[HSE06] diamond cubic Si in Fd-3m, Si-As pair (Si_{i}–As_{Si}), net spin 1 μB at charge +2 and 0 μB at charge +1, in a metastable form at charge +1 (remark: one charge is never the lowest (negative U); it has rearranged away from the named sites; the pair isn't bound at some charges; such values missed their lab check): Franck–Condon shift dFC in charge state +2, from the geometry of charge state +1 = 0.29 eV, Huang-Rhys parameter for charge state +2, from the relaxed geometry of charge state +1 = 14, 1D effective phonon energy ħΩ, charge +2, +2/+1 CCD = 20 meV, Franck–Condon shift dFC in charge state +1, from the geometry of charge state +2 = 0.20 eV, Huang-Rhys parameter for charge state +1, from the relaxed geometry of charge state +2 = 13, 1D effective phonon energy ħΩ, charge +1, +2/+1 CCD = 15 meV
[r²SCAN] 4H-SiC in P63mc, F-Al pair (F_{i}–Al_{Si}), on the hexagonal site of Si, net spin 0 μB at charge 0 and 1 μB at charge -1, in a metastable form at charge 0 (remark: a lower electronic state was found; one charge is never the lowest (negative U); from an extrapolated curve; such values missed their lab check): Franck–Condon shift dFC in charge state -1, from the geometry of charge state 0 = 3.85 eV
[r²SCAN] wurtzite AlN, Hf dopant on an Al site (HfAl), net spin 1 μB at charge 0 and 2 μB at charge -1 (remark: the spin is unsure; such values missed their lab check): Franck–Condon shift dFC in charge state 0, from the geometry of charge state -1 = 0.96 eV, Huang-Rhys parameter for charge state 0, from the relaxed geometry of charge state -1 = 24, 1D effective phonon energy ħΩ, charge 0, 0/-1 CCD = 34 meV, Franck–Condon shift dFC in charge state -1, from the geometry of charge state 0 = 0.79 eV, Huang-Rhys parameter for charge state -1, from the relaxed geometry of charge state 0 = 19, 1D effective phonon energy ħΩ, charge -1, 0/-1 CCD = 34 meV
[HISS] beta-Ga2O3 in C2/m, N on O's site next to a vacancy of O, on the O site with 3 Ga neighbours at a mean 1.91 Å and the O site with 4 Ga neighbours at a mean 2.01 Å, net spin 0 μB at charge +1 and 1 μB at charge 0, in a metastable form at charge +1 (remark: one charge is never the lowest (negative U); from an extrapolated curve; such values missed their lab check): Franck–Condon shift dFC in charge state 0, from the geometry of charge state +1 = 2.52 eV
[r²SCAN] baddeleyite-type HfO2, Lu-F pair (LuHf–FO), on the O site with 3 Hf neighbours at a mean 2.08 Å, net spin 0 μB at charge 0 and 1 μB at charge -1 (remark: depends on the cell's size; one charge would lose its carrier to a band; from an extrapolated curve; such values missed their lab check): Franck–Condon shift dFC in charge state -1, from the geometry of charge state 0 = 0.39 eV, Huang-Rhys parameter for charge state -1, from the relaxed geometry of charge state 0 = 8.1
[HSE06] α-quartz SiO2 in P3221, Zr-Al pair (ZrSi–AlSi), net spin 1 μB at charge 0 and 0 μB at charge -1 (remark: the pair isn't bound at some charges; such values missed their lab check): Franck–Condon shift dFC in charge state 0, from the geometry of charge state -1 = 1.04 eV, Huang-Rhys parameter for charge state 0, from the relaxed geometry of charge state -1 = 29, 1D effective phonon energy ħΩ, charge 0, 0/-1 CCD = 27 meV, Franck–Condon shift dFC in charge state -1, from the geometry of charge state 0 = 1.55 eV, Huang-Rhys parameter for charge state -1, from the relaxed geometry of charge state 0 = 41, 1D effective phonon energy ħΩ, charge -1, 0/-1 CCD = 32 meV
[DD-r2SCAN] wurtzite GaN, vacancy-Cd pair (VGa–CdGa), net spin 1 μB at charge +1 and 0 μB at charge 0 (remark: the same atoms are lower as another defect; such values missed their lab check): Franck–Condon shift dFC in charge state +1, from the geometry of charge state 0 = 0.61 eV, Huang-Rhys parameter for charge state +1, from the relaxed geometry of charge state 0 = 15, 1D effective phonon energy ħΩ, charge +1, +1/0 CCD = 34 meV, Franck–Condon shift dFC in charge state 0, from the geometry of charge state +1 = 0.70 eV, Huang-Rhys parameter for charge state 0, from the relaxed geometry of charge state +1 = 17, 1D effective phonon energy ħΩ, charge 0, +1/0 CCD = 36 meV